formula & case & functional & remark & vibrational frequency in the harmonic approximation [cm-1] \\
\hline
alpha-cristobalite SiO$_2$ (101) surface carrying 4.9 × 10¹⁴ single silanols/cm² & band of the O-H stretch of hydrogen-bonded OH bonded to La and Si (the lower in wavenumber of 2 such; one mode per cell) at the reacting site before the step La-O-H* + Hf(NMe2)4 → La-O-Hf(NMe2)3* + HNMe2 (earlier: LaCp3 binds at O-H and loses Cp as CpH, then H2O replaces the grafted group's Cp with OH, releasing CpH (twice)), supercell cross-section 1.6 nm² & rev-vdW-DF2 & such values missed their lab check in r2SCAN+rVV10; other bonds also changed, which the equation doesn't show & 2873 \\